Crystal & Space group & System & Theory & Result \\
\hline
Sc3In2AlN6 & Pmm2 & - & LC-ωPBE & calculated widest gap near the Fermi level 7.416 eV; calculated gap between filled and empty levels 7.416 eV \\
CaY2Se4 & P2/m & P substituting for Se (5-fold site), 1 in 16 & DFT-HSE06 & calculated widest gap near the Fermi level 1.171 eV; calculated gap between filled and empty levels 0.706 eV; net spin moment of the cell 1 μB; largest spin moment on one atom 0.554 μB \\